SrLaCu2Al12 in I4/mmm was studied in PET-OMAD-S (machine-learned potential) (remark: without LO-TO splitting), where its highest Γ-point phonon frequency equals 398 1/cm. Bi5SbS4Te5 in P3m1 (biaxial ε∥ = +2%, (0001) plane) was studied in HSE06+D3, where its out-of-plane strain normal to (0001) equals -2.134 %. Li2HfF6 (lithium hexafluorohafnate) in P-31m was studied in r2SCAN, where its elastic stiffness c33 equals 129.7 GPa, its elastic stiffness c44 equals 53.24 GPa, its Hill-averaged Poisson ratio equals 0.237, its polycrystalline longitudinal elastic wave velocity vl equals 4.870 km s⁻¹, its shear sound speed (polycrystalline) equals 2.859 km s⁻¹ and its Debye temperature derived from elastic moduli equals 426.1 K. ordered MgZr0.75Ti0.25O3 in P4/mmm (at 2 gigapascals) was studied in r2SCAN, where its effective mass of electrons equals 0.33 m₀.